| formula | space group | theory | crystallographic density Dx [g/cm3] | signed distance to the hull of all other phases (positive above) [meV/atom] | cohesive energy per atom [eV per atom] | density of states at the Fermi level [per eV per atom] | expt. |
|---|---|---|---|---|---|---|---|
| USi | Pnma | GGA-PBE | 11.27 | 145 | 5.63 | 1.66 | density = 10.4 g/cm³ (ζ, orthorhombic) |